compound; space group; functional; modulus of rigidity (G) [GPa]; Young modulus [GPa]; Poisson's coefficient ν; density ρ [g/cm3]; B [GPa]; universal anisotropy index A^U
Sc7Cl12; R3; r2SCAN meta-GGA; 23.3; 56.5; 0.21; 2.82; 32.6; 0.08